Computed values

r²SCAN gives LaYCo4Cu4As4 [Pm] a net magnetization of 0.4 Bohr magnetons per atom.

r²SCAN gives Cr2CN [P4/mmm] (remark: not the ground state) a net magnetization of 1.2 Bohr magnetons per atom.

optB88-vdW predicts that La2FeAlO6 [C2/m] has a net magnetization of 0.5 Bohr magnetons per atom.

RPBE predicts that Mn3FeSb4 [P2/m] has a net magnetization of 1.4 Bohr magnetons per atom.